According to r2SCAN, a (0001)-oriented surface of K2Sc6S9 (space group P-31m, #162) has a surface energy γ of 0.19 J m-2.

According to r²SCAN+rVV10, Sc5Bi4Te (space group I4/m) has a B_0 of 67 GPa.

At the r2SCAN level, a (001)-oriented surface of La3Mg4Cd4Hf2Ta3O24 (space group P1, #1) shows a surface energy γ of 1.27 J m-2.

At the r²SCAN+rVV10 level, RhIn2Sn (space group P42/mnm, #136) shows a calculated E_g of 0.00 eV.

At the r²SCAN+rVV10 level, a (010)-oriented surface of PdSbS (space group Pca21, #29) shows an E_vac − E_F of 5.20 eV.

According to r2SCAN, WCoP (space group P-62m, #189) has a B_0 of 286 GPa.

According to r2SCAN, LuAg4Sc3S8 (space group P3m1, #156) has a magnetic moment of 0.00 μB/atom.

At the r2SCAN level, BaTb2O4 (space group Cmcm, #63) shows a shear modulus of 58 GPa and a Young's modulus (Y) of 150 GPa.

According to rev-vdW-DF2, BiSc4Se3 (space group P4/nmm, #129) has a mean atomic volume of 21.8 Å³/atom.

According to r2SCAN, MnSc3Zr4N8 (space group C222, #21) has a max. atomic moment of 4.03 Bohr magnetons, a saturation magnetic polarisation J_s of 0.00 T, an absolute value of the spin polarization at E_F of 0.00 % and a FM stabilisation energy against the most favourable competing order of -12 meV per magnetic atom.

According to r2SCAN, GdHS (space group P-6m2) has a shear modulus of 70 GPa and a Young's modulus (Y) of 169 GPa.

At the r2SCAN level, a (211)-oriented surface of Ba8Ca3HgSe4O24 (space group Pm-3m, #221) shows a surface energy γ of 1.44 J m-2.

At the r2SCAN level, HfGe2 (space group Amm2, #38) shows a shear modulus of 70 GPa and a Young's modulus (Y) of 177 GPa.

At the r²SCAN+rVV10 level, BaLa27As26 (space group Pm-3m, #221) shows a magnetic moment of 0.00 μB/atom.

According to r²SCAN+rVV10, LaI (space group P63/mmc) has a B_0 of 48 GPa.

According to r2SCAN, MnFeCo4AlSi (space group P4/mmm, #123) has a heat of formation of -0.43 eV per atom.